Formula; Symmetry; Case; Theory; Remark; Result
o-HfO₂; No. 29; titanium replacing hafnium complexed with aluminum replacing hafnium, lowest formation energy configuration for each q; hybrid DFT (HSE06); "the pair may not be bound; the supercell may bias an open shell's anisotropy; not checked against measurements"; "transition level above the valence band top at a hydrostatic volume change of -1.5% (-2/-3) 5.395 eV; transition level above the valence band top at a hydrostatic volume change of +1.5% (-2/-3) 5.243 eV; transition level above the valence band top at +2% biaxial strain in the (001) plane (-2/-3) 5.266 eV; transition level above the valence band top at -1% strain under uniaxial stress along [100] (-2/-3) 5.296 eV; transition level above the valence band top at +1% strain under uniaxial stress along [100] (-2/-3) 5.335 eV"
lattice diffusion of Mn in fcc Ir; -; -; DFT (r2SCAN); this method missed its lab check; migration barrier of the pair of substitutional Mn and a vacancy on Ir sites 2.65 eV
O vacancy with added H and Cl near the interface of SiO2 on Si(001) (model 2); -; 0.8 Å on the silicon side of interface no. 1; DFT (r2SCAN); "one site in one model; not checked against measurements"; "passivation reaction energy (negative if exothermic) exchanging atoms with H2 molecules and Cl2 molecules (Fermi level at mid-gap of Si) -1.23 eV; passivation reaction energy (negative if exothermic) from HCl (Fermi level at mid-gap of Si) -0.26 eV"
clean monoclinic ZrO₂(1̄11) surface; -; "surface O atom (bonded to Zr, and to Si of the adsorbate; 0.7 Å above the adsorbate-free surface's top heavy atom) beside the adsorbed product of the step SiCl3* → SiCl2* + Cl* (earlier: Si2Cl6 dissociates at its bond to SiCl3; SiCl3 = trichlorosilyl), surface coverage 0.75 nm⁻²"; PBEsol ΔSCF on r2SCAN+rVV10 geometries; "its lab check passed, but had no case like this; the product may have lower forms"; "core-level O 1s binding energy (from the vacuum level of the adsorbate-free surface, calibrated to one measured line) 535.46 eV; core-level O 1s binding-energy shift (relative to the substrate's own line) 0.12 eV"
Al3Sc; Pm-3m; Ta on Al's site at the coherent twin boundary on (111), a mirror twin, relative to its site in the bulk; PBEsol on rescaled r2SCAN geometries (VASP); not checked against measurements; "site energy (0.0 Å from the fault's middle, beside 8 Al and 4 Sc) -0.024 eV; site energy (2.3 Å from the fault's middle, beside 8 Al and 4 Sc) -0.072 eV"
HF-promoted hydrolysis of the Si-O linkage of Si(OH)₃-OH in water; -; 1 M etchant, 3 more waters treated explicitly, associative channel; ωB97M-V/C-PCM//B3LYP-D4; "this method missed its lab check; in ωB97M-V/SMD it lies below a neighboring minimum, so is no barrier from that side"; "Gibbs energy of the second transition state relative to the separated reactants (H transfer, 25 °C) 78.4 kJ/mol; Gibbs energy of the third transition state relative to the separated reactants (H transfer, 25 °C) 78.8 kJ/mol; Gibbs energy of the fourth transition state relative to the separated reactants (Si-O breaks and H transfer, 25 °C) 62.9 kJ/mol"
non-crystalline In-Zn oxide of metal composition In:Zn = 5:1; -; In atom (bonded to 6 O at 2.11 to 2.44 Å), undefected host, quenched structure no. 7; LAK on r2SCAN geometries; "such values missed their lab check, which had only other elements; a learned potential made the glass"; quadrupole coupling C_Q of ¹¹⁵In -174 MHz
aqueous cleavage of the Si-O bond of Si(C(CH3)3)(CH3)2-OSiH3 (a cluster model of a silylated oxide or low-k film) by OH⁻; -; 1 M etchant, 3 more waters treated explicitly, associative channel; ωB97M-V/SMD//B3LYP-D4; this method missed its lab check; "Gibbs energy barrier at 25 °C (largest rise from the reactants or any minimum reached first) 86.5 kJ/mol; log10 of the Eyring rate per bond in s⁻¹ (25 °C, 1 mol/L of etchant) -2.4; log10 of the second-order Eyring rate constant per bond in L mol⁻¹ s⁻¹ (25 °C, dilute limit) -2.4"
alpha-Al₂O₃; -; nitrogen replacing oxygen complexed with germanium replacing aluminum, lowest formation energy configuration for each q; hybrid DFT (HSE06); not checked against measurements; "relaxation volume (charge +1, Fermi level at the valence band top) 3.8 Å³; relaxation volume (charge +1, Fermi level at the conduction band bottom) 12.0 Å³"
perovskite compound BaSnO₃; -; (111) epilayer with +2% biaxial strain, sp. gr. R3̄m, pseudocubic a ≤ b ≤ c; r2SCAN+rVV10; "this method missed its lab check; functionals give different space groups; r2SCAN+rVV10 missed a lab check of how strain shifts anatase's soft mode"; "soft-mode share of the ionic permittivity along a 0.30; soft-mode share of the ionic permittivity along b 0.30"
FE PbTiO₃ (tetragonal, P4mm, (001) orientation) between the Ni-terminated faces of two NiAl(001) electrodes shorted together; -; 16 cation planes thick, ending in TiO2 below and PbO above, CsCl-type NiAl strained to fit the film, abrupt single-domain model, at the top electrode; PBEsol with a finer k-mesh on r2SCAN+rVV10 geometries; "the same calculation in r2SCAN+rVV10 missed its lab check; carriers spilled into the film in r2SCAN+rVV10, so barriers and fields reflect a pinned band edge, not the interface; includes any change in the interface's bonding"; change in the electron barrier on polarization switching (pointing away from the electrode minus toward it) 0.43 eV
rhombohedral LaAlO₃; No. 167; nitrogen replacing oxygen, net spin moment: 1 μB for charge 0, 0 μB for charge -1; hybrid DFT (HSE06); "from an extrapolated curve; such barriers missed their lab check, and real ones can be far lower"; classical capture barrier from the configuration-coordinate curves (hole capture at charge -1) 0.25 eV
(101̄4) NiCl₂; -; ligand transfer Cl* + Ga(CH3)3 → CH3* + GaCl(CH3)2, which hands CH3 to a top Ni atom (originally bonded to 5 Cl), surface area of 1.44 nm² per cell; rev-vdW-DF2//r2SCAN+rVV10; "r2SCAN+rVV10 missed its lab check on barriers; a higher saddle may lie on the way; a lower path may exist; the saddle may be that of another motion"; "activation barrier (from the adsorbed state) 0.81 eV; transition-state energy (relative to the separated reactants) 0.14 eV"
P42/nmc tetragonal Hf₀.₅Zr₀.₅O₂, Sr on 3.12% of cation sites, compensating O vacancies on 1.56% of O sites; -; epitaxially strained to the (111) plane of the polar phase at -2% biaxial strain, in its own lowest-energy orientation, single Zr₁₆Hf₁₅SrO₆₃ SQS; HSE06 on r2SCAN+rVV10 geometries; "not checked against measurements; the tetragonal cell is distorted, and is tetragonal only on average"; calculated band gap (counting any defect levels) 5.47 eV
amorphous SiO2 with 4.1 OH per nm²; -; "band of the bend of OH bonded to Si (the 3rd highest in wavenumber of 3 such; one mode per cell) at the reacting site before the step O-H* + O-Si(nPr)Cl2* → (O)2Si(nPr)Cl* + HCl (earlier: Si(nPr)Cl3 binds at O-H and loses Cl as HCl), 1.5 nm² cell"; r2SCAN+rVV10; one small patch, and a learned potential made the glass; share of the named motion in the band 71 %
H₂O/Ru(0001) precovered with dmbd at a density of 1.3 nm⁻²; -; 1.59 nm² cell, dmbd: 2,3-dimethylbutadiene; rev-vdW-DF2; this method missed its lab check on clean surfaces; adsorption energy (negative if bound) -0.57 eV